At the r²SCAN+rVV10 level, AuSnTe4 [P2/m] shows a mean Bader charge on gold atoms of -0.22 e, a mean Bader charge on tin atoms of 0.74 e and a mean Bader charge on tellurium atoms of -0.13 e.

According to DFT-r2SCAN, Ca$_2$MgF$_6$ [P4$_2$/mnm, No. 136] has a mean Bader charge on calcium atoms of 1.68 e, a mean Bader charge on magnesium atoms of 1.80 e and a mean Bader charge on fluorine atoms of -0.86 e.

According to DFT-r2SCAN, Ba$_6$Pt$_2$AgAu [R3, No. 146] has a mean Bader charge on barium atoms of 1.08 e, a mean Bader charge on platinum atoms of -1.78 e, a mean Bader charge on silver atoms of -1.37 e and a mean Bader charge on gold atoms of -1.52 e.

At the DFT-r2SCAN level, MgAlF6 [Fm-3m] shows a mean Bader charge on magnesium atoms of 1.81 e, a mean Bader charge on aluminum atoms of 2.65 e and a mean Bader charge on fluorine atoms of -0.74 e.

According to DFT-r2SCAN, NpIrAl$_4$Si$_2$ [P4/mmm, No. 123] has a mean Bader charge on neptunium atoms of 1.37 e, a mean Bader charge on iridium atoms of -4.98 e, a mean Bader charge on aluminum atoms of 1.88 e and a mean Bader charge on silicon atoms of -1.96 e.

At the DFT-r2SCAN level, Sr$_2$LaMg$_9$ [R$\bar{3}$m, No. 166] shows a mean Bader charge on strontium atoms of 1.19 e, a mean Bader charge on lanthanum atoms of 1.13 e and a mean Bader charge on magnesium atoms of -0.39 e.

At the DFT-r2SCAN level, Ti$_6$PdBi$_2$ [P$\bar{6}$2m, No. 189] shows a mean Bader charge on titanium atoms of 1.00 e, a mean Bader charge on palladium atoms of -2.53 e and a mean Bader charge on bismuth atoms of -1.73 e.

According to DFT-r2SCAN, MgCoZn [Imma] has a mean Bader charge on magnesium atoms of 1.56 e, a mean Bader charge on cobalt atoms of -0.95 e and a mean Bader charge on zinc atoms of -0.61 e.

According to DFT-r2SCAN, TiTaNb$_2$C$_4$ [P2/m, No. 10] has a mean Bader charge on titanium atoms of 1.78 e, a mean Bader charge on tantalum atoms of 2.05 e, a mean Bader charge on niobium atoms of 1.85 e and a mean Bader charge on carbon atoms of -1.88 e.

According to r²SCAN+U, wolframite-type iron orthoniobate has a mean Bader charge on iron atoms of 1.99 e, a mean Bader charge on niobium atoms of 2.87 e and a mean Bader charge on oxygen atoms of -1.22 e.

According to DFT-r2SCAN, TaRu$_2$ [Pnma, No. 62] has a mean Bader charge on tantalum atoms of 1.39 e and a mean Bader charge on ruthenium atoms of -0.69 e.

At the DFT-r2SCAN level, SrPt$_4$Ga$_2$Al [R$\bar{3}$m, No. 166] shows a mean Bader charge on strontium atoms of 1.43 e, a mean Bader charge on platinum atoms of -1.26 e, a mean Bader charge on gallium atoms of 0.69 e and a mean Bader charge on aluminum atoms of 2.24 e.

At the r²SCAN+rVV10 level, Rb4Ce3USe8 [R-3m] shows a mean Bader charge on rubidium atoms of 0.79 e, a mean Bader charge on cerium atoms of 1.81 e, a mean Bader charge on uranium atoms of 1.86 e and a mean Bader charge on selenium atoms of -1.31 e.

At the r²SCAN+rVV10 level, FrCuCl3 [C2/c] shows a mean Bader charge on francium atoms of 0.89 e, a mean Bader charge on copper atoms of 1.01 e and a mean Bader charge on chlorine atoms of -0.63 e.

According to r²SCAN+rVV10, Cs$_3$ICl$_2$ [P$\bar{3}$m1, No. 164] has a mean Bader charge on cesium atoms of 0.84 e, a mean Bader charge on iodine atoms of -0.80 e and a mean Bader charge on chlorine atoms of -0.86 e.

At the DFT-r2SCAN level, La2Rh2Cu [Immm] shows a mean Bader charge on lanthanum atoms of 1.32 e, a mean Bader charge on rhodium atoms of -1.15 e and a mean Bader charge on copper atoms of -0.34 e.

According to r²SCAN+rVV10, ordered BaTe$_{0.5}$S$_{0.5}$ [R$\bar{3}$m, No. 166] has a mean Bader charge on barium atoms of 1.43 e, a mean Bader charge on tellurium atoms of -1.39 e and a mean Bader charge on sulfur atoms of -1.48 e.

According to r²SCAN+rVV10, GaMo$_3$Te$_3$ [P6$_3$/m, No. 176] has a mean Bader charge on gallium atoms of 0.50 e, a mean Bader charge on molybdenum atoms of 0.46 e and a mean Bader charge on tellurium atoms of -0.63 e.

At the DFT-r2SCAN level, ordered Hf$_{0.25}$Ti$_{0.75}$O$_2$ [P$\bar{1}$, No. 2] shows a mean Bader charge on hafnium atoms of 2.72 e, a mean Bader charge on titanium atoms of 2.35 e and a mean Bader charge on oxygen atoms of -1.22 e.

According to DFT-r2SCAN, Pd$_2$ZnIn [Fm$\bar{3}$m, No. 225] has a mean Bader charge on palladium atoms of -0.57 e, a mean Bader charge on zinc atoms of 0.44 e and a mean Bader charge on indium atoms of 0.69 e.

According to DFT-r2SCAN, MgIrTaO6 [P42nm] has a mean Bader charge on magnesium atoms of 1.77 e, a mean Bader charge on iridium atoms of 2.13 e, a mean Bader charge on tantalum atoms of 3.04 e and a mean Bader charge on oxygen atoms of -1.16 e.

According to DFT-r2SCAN, La$_5$RuPt$_2$ [C2/m, No. 12] has a mean Bader charge on lanthanum atoms of 1.09 e, a mean Bader charge on ruthenium atoms of -1.81 e and a mean Bader charge on platinum atoms of -1.82 e.

According to DFT-r2SCAN, Co$_2$Ni$_3$Pt$_4$ [C2/m, No. 12] has a mean Bader charge on cobalt atoms of 0.40 e, a mean Bader charge on nickel atoms of 0.31 e and a mean Bader charge on platinum atoms of -0.43 e.

According to DFT-r2SCAN, solongoite (Ca$_2$[B$_3$O$_4$(OH)$_4$]Cl) has a mean Bader charge on calcium atoms of 1.65 e, a mean Bader charge on hydrogen atoms of 0.61 e, a mean Bader charge on boron atoms of 2.43 e, a mean Bader charge on oxygen atoms of -1.53 e and a mean Bader charge on chlorine atoms of -0.79 e.

At the r²SCAN+rVV10 level, Fr$_2$PbCl$_6$ [Fm$\bar{3}$m, No. 225] shows a mean Bader charge on francium atoms of 0.89 e, a mean Bader charge on lead atoms of 1.75 e and a mean Bader charge on chlorine atoms of -0.59 e.

At the DFT-r2SCAN level, KCaRhH$_6$ [F$\bar{4}$3m, No. 216] shows a mean Bader charge on potassium atoms of 0.77 e, a mean Bader charge on calcium atoms of 1.59 e, a mean Bader charge on rhodium atoms of 0.06 e and a mean Bader charge on hydrogen atoms of -0.40 e.

At the DFT-r2SCAN level, ordered BaIn$_{0.75}$Al$_{0.25}$ [Pmm2, No. 25] shows a mean Bader charge on barium atoms of 1.14 e, a mean Bader charge on indium atoms of -1.21 e and a mean Bader charge on aluminum atoms of -0.94 e.

According to DFT-r2SCAN, SmAgPb [P6$_3$mc, No. 186] has a mean Bader charge on samarium atoms of 1.50 e, a mean Bader charge on silver atoms of -0.65 e and a mean Bader charge on lead atoms of -0.85 e.

At the DFT-r2SCAN level, Fe$_7$Co [Pmmm, No. 47] shows a mean Bader charge on iron atoms of 0.04 e and a mean Bader charge on cobalt atoms of -0.27 e.

According to DFT-r2SCAN, Sc$_3$IrGa$_3$ [C2/m, No. 12] has a mean Bader charge on scandium atoms of 1.57 e, a mean Bader charge on iridium atoms of -1.93 e and a mean Bader charge on gallium atoms of -0.92 e.

At the DFT-r2SCAN level, UB$_2$C [R$\bar{3}$m, No. 166] shows a mean Bader charge on uranium atoms of 1.78 e, a mean Bader charge on boron atoms of 0.30 e and a mean Bader charge on carbon atoms of -2.37 e.

According to DFT-r2SCAN, KSb(NO$_3$)F$_3$ [Pbca, No. 61] has a mean Bader charge on potassium atoms of 0.92 e, a mean Bader charge on antimony atoms of 2.20 e, a mean Bader charge on nitrogen atoms of 0.88 e, a mean Bader charge on oxygen atoms of -0.58 e and a mean Bader charge on fluorine atoms of -0.76 e.